Calculated properties

Formula  Method  Remark  Bond dissociation energy at 0 K [eV]
gas-phase dissociation Se(tBu)Cl → SeCl + tBu  r²SCAN-D4//ωB97X-D3(BJ)  not checked against measurements  2.28
vapor-phase elimination of atomic H from Si₃H₈ to give SiH(SiH₃)₂  ωB97M-V//ωB97X-D3(BJ)  not checked against measurements  3.68